With transition-state theory on rev-vdW-DF2//r2SCAN+rVV10, we obtain for tricarbonyl(trimethylenemethane)ruthenium adsorbed on a full inhibitor layer of aniline (bound by aniline → aniline*; 3.3 per nm²), less one molecule per cell, on amorphous HfO₂ surface with 6.7 F atoms per nm² (1.19 nm² periodic slab model) (remark: not checked against measurements; one patch of a glass that a learned potential made; the slab has a lower form; with estimated vibrations) an activation energy for molecular desorption from the Arrhenius equation at 250 °C of 0.52 eV, a 150 °C rate constant for desorption as the intact molecule, as log10(k/s⁻¹) of 11.3 and a 250 °C rate constant for desorption as the intact molecule, as log10(k/s⁻¹) of 12.5.